Simulation summary

At the r2SCAN meta-GGA level, Cu2CoF9 (space group P-3m1) shows a calculated band gap of 0.37 eV.
At the r2SCAN meta-GGA level, the (3-2-12) surface of Sr6MgHf(BO3)6 (space group R-3) (remark: about 2.0 eV less on a face of like energy) shows a semilocal electron affinity of 0.81 eV and a semilocal ionisation energy of 6.33 eV.